hydrogen-terminated Si0.5Ge0.5 (100)-(2×1) with singly capped dimer atoms, modified by adding 1.6 × 10¹⁴ cm⁻² of HF, recoil ejection of SiF2 from the surface, kick along the outward normal to the group SiF2 as a whole, which has 1 Si-Si and 1 Si-Ge bonds to the surface and whose Si lies 1.45 Å below the highest atom, 1.22 nm² cell at 0 K, one trajectory after a recoil of 4.909 eV by r2SCAN molecular dynamics → peak force opposing SiF2 ejection 3.29 eV/Å, SiF2 height relative to its initial position at maximum force 1.01 Å, polar emission angle of SiF2 on clearing the surface 6 °, in-plane COM kinetic energy of the outgoing SiF2 as it escapes the surface 0.00 eV, rotation-vibration kinetic energy of the SiF2 fragment as it breaks free of the surface 0.16 eV, kinetic energy Ek of the slab as the SiF2 comes free of the surface 0.76 eV
initially bare Si(100), with buckled dimers (p(2×2)), then modified (added F: 10.2 per nm²), recoil ejection of SiF2 from the surface, kick along the outward normal to the group SiF2 as a whole, which has 2 Si-Si bonds to the surface and whose Si lies 1.49 Å below the highest atom, 1.18 nm² cell at 0 K, one trajectory after a recoil of 5.413 eV by r2SCAN molecular dynamics → peak force opposing SiF2 ejection 3.34 eV/Å, SiF2 height relative to its initial position at maximum force 0.95 Å, polar emission angle of SiF2 on clearing the surface 14 °, in-plane COM kinetic energy of the outgoing SiF2 as it escapes the surface 0.03 eV, rotation-vibration kinetic energy of the SiF2 fragment as it breaks free of the surface 0.09 eV, kinetic energy Ek of the slab as the SiF2 comes free of the surface 1.07 eV